First-principles data

gas-phase reaction In(CH3O)2Cl + CH3OH → In(CH3O)3 + HCl / ωB97X-D3(BJ) / reacting In-Cl bond length in reactant 1 2.32 angstrom / In-Cl Mayer BO (reacting bond, reactant 1) 0.99 / atomic charge of In in the first reactant from Hirshfeld population analysis 0.78 e / H–O interatomic distance for the bond undergoing reaction in the second reactant 0.96 angstrom / Mayer bond order of the second reactant's reacting hydrogen–oxygen bond 0.98